{"formula": "Be2 Cu1 Ga1 Te4", "sg": "I4̄2m, tetragonal", "xc": "r²SCAN", "hole Fröhlich mass [m_0]": 0.40, "me* (Fröhlich model) [m_0]": 0.35}
{"formula": "Ir1 O6 Y2", "sg": "P4₂/mnm, tetragonal", "xc": "r²SCAN", "theoretical Eg [eV]": 0.6}
{"formula": "Ag1 Ba1 Gd1 S3", "sg": "Cmcm, orthorhombic", "case": "at a temperature of 300 K", "xc": "r2SCAN+rVV10", "median mean free path (MFP) of heat-conducting phonons [nm]": 20, "median group velocity vg of the heat carriers [km s⁻¹]": 1.9, "median τ of heat-carrying phonons [ps]": 11}
{"formula": "stibioclaudetite (SbAsO₃)", "xc": "r2SCAN+rVV10", "vibrational free energy at 50 K [meV/atom]": 62, "vibrational free energy at 100 K [meV/atom]": 59, "vibrational free energy at 200 K [meV/atom]": 46, "vibrational free energy at 298 K [meV/atom]": 25, "vibrational free energy at 600 K [meV/atom]": -76, "vibrational free energy at 1000 K [meV/atom]": -264}
{"formula": "Mg2 P2 Sr1", "sg": "P3̄m1, trigonal", "case": "conduction electrons", "xc": "HSE06 with spin–orbit coupling", "Seebeck coefficient at 300 K and a carrier concentration of 1e+18 cm⁻³ [μV/K]": -528, "Seebeck coefficient at 300 K and a carrier concentration of 1e+19 cm⁻³ [μV/K]": -331, "Seebeck coefficient at 300 K and a carrier concentration of 1e+20 cm⁻³ [μV/K]": -149, "Seebeck coefficient at 300 K and a carrier concentration of 1e+21 cm⁻³ [μV/K]": -36}
{"formula": "Mg1 O4 Te1", "sg": "Cmmm, orthorhombic", "xc": "r²SCAN", "root mean square displacement (RMSD) of O along the crystallographic a axis at 298 K [Å]": 0.072, "root-mean-square displacement of oxygen atoms along b at 298 K [Å]": 0.086, "root-mean-square displacement of oxygen along the c axis at 298 K [Å]": 0.064}
{"formula": "CdIn₂Se₄ (cadmium indium selenide)", "sg": "P4̄2m, tetragonal", "case": "at a temperature of 300 K", "xc": "r2SCAN+rVV10", "frequency below which phonons contribute 50% of κL [cm^-1]": 34, "frequency below which phonons contribute 90% of κL [cm^-1]": 66}
{"formula": "Au1 Se3 Sr1 Y1", "sg": "P2₁/m, monoclinic", "case": "conduction electrons", "xc": "r2SCAN with spin–orbit coupling", "remark": "The undoped crystal's own electrons and holes change the coefficient by 10 μV/K or more up to 10¹⁸ per cm³ at 600 K and up to 10¹⁹ at 900 K, and the second set's often at heavier doping and lower temperature too. Those values hang on the gap, and on giving electrons and holes the same relaxation time. r2SCAN usually makes a gap too narrow. HSE06 gives these bands a gap of 0.91 eV", "Seebeck coefficient at 900 K and a carrier concentration of 1e+18 cm⁻³ [μV/K]": -132, "Seebeck coefficient at 900 K and a carrier concentration of 1e+19 cm⁻³ [μV/K]": -232, "Seebeck coefficient at 900 K and a carrier concentration of 1e+20 cm⁻³ [μV/K]": -171}